An ordered monolayer of the carboxylic acid C12H22O2 (R-COOH → RCOO* + ½ H2, R = undec-10-enyl) on clean Cu(111) (Γ = 4.55 molecules nm⁻², 1/cell) was studied in optB88-vdW on rev-vdW-DF2 geometries (remark: not checked against measurements), where its reaction energy per molecule (from the uncoated surface and the gas, negative if favourable) equals -1.89 eV.

Within BEEF-vdW on rev-vdW-DF2 geometries, an ordered monolayer of the phosphonic acid C4H11O3P (R-PO(OH)2 → RPO3* + H2, R = butyl) on bare Ru(0001) (3.97 molecules per nm², 1 per cell) (remark: not checked against measurements) is found to have a reaction energy per molecule (from the uncoated surface and the gas, negative if favourable) of -1.69 eV and a work function of the uncoated surface of 5.23 eV.

Within optB88-vdW on rev-vdW-DF2 geometries, an ordered monolayer of the carboxylic acid C9H18O2 (R-COOH → RCOO* + H*, R = octyl, H* on a surface anion) on clean monoclinic HfO2(001) (Γ = 3.79 molecules nm⁻², 1/cell) (remark: not checked against measurements; includes a rearrangement of the surface) is found to have a reaction energy per molecule (from the uncoated surface and the gas, negative if favourable) of -3.34 eV.

An ordered monolayer of the carboxylic acid C5H10O2 (R-COOH → RCOO* + ½ H2, R = butyl) on clean Mo(110) (Γ = 3.58 molecules nm⁻², 1/cell) was studied in r2SCAN+rVV10 on rev-vdW-DF2 geometries (remark: not checked against measurements; a carboxylate has bent over, and binds through its carbon too), where its reaction energy per molecule (from the uncoated surface and the gas, negative if favourable) equals -2.78 eV.

Within BEEF-vdW on rev-vdW-DF2 geometries, an ordered monolayer of the aminosilane C14H16F17NSi (O-H* + R-SiMe2(NMe2) → O-SiMe2R* + HNMe2, R = 1H,1H,2H,2H-perfluorodecyl) on hydroxylated α-Al2O3(0001), with 15.3 bridging OH per nm² (2.56 molecules per nm², 2 per cell) (remark: not checked against measurements) is found to have a reaction energy per molecule (from the uncoated surface and the gas, negative if favourable) of -0.80 eV.

An ordered monolayer of the alkyne C12H5F17 (R-C≡CH → RCC* + ½ H2, R = 1H,1H,2H,2H-perfluorodecyl) on bare W(110) (2.83 molecules per nm², 1 per cell) was studied in BEEF-vdW on rev-vdW-DF2 geometries (remark: not checked against measurements), where its reaction energy per molecule (from the uncoated surface and the gas, negative if favourable) equals -4.18 eV and its work function of the uncoated surface equals 5.07 eV.

An ordered monolayer of the carboxylic acid C11H5F17O2 (R-COOH → RCOO* + H*, R = 1H,1H,2H,2H-perfluorodecyl, H* on a surface anion) on clean anatase TiO2(101) surface (Γ = 2.07 molecules nm⁻², 2/cell) was studied in rev-vdW-DF2 (remark: not checked against measurements), where its reaction energy per molecule (from the uncoated surface and the gas, negative if favourable) equals -1.96 eV and its reaction energy per area (from the uncoated surface and the gas, negative if favourable) equals -4.1 eV/nm².

An ordered monolayer of the phosphonic acid C8H19O3P (R-PO(OH)2 → RPO3* + H2, R = octyl) on clean Au(111) (Γ = 3.43 molecules nm⁻², 1/cell) was studied in r2SCAN+rVV10 on rev-vdW-DF2 geometries (remark: not checked against measurements; without the herringbone reconstruction), where its reaction energy per molecule (from the uncoated surface and the gas, negative if favourable) equals 0.60 eV and its work function of the uncoated surface equals 5.28 eV.

Within r2SCAN+rVV10 on rev-vdW-DF2 geometries, an ordered monolayer of the aminosilane C10H17NSi (O-H* + R-SiMe2(NMe2) → O-SiMe2R* + HNMe2, R = phenyl) on α-cristobalite SiO2(101) (4.9 single silanols/nm²) (Γ = 2.45 molecules nm⁻², 2/cell) (remark: not checked against measurements) is found to have a reaction energy per molecule (from the uncoated surface and the gas, negative if favourable) of -1.09 eV.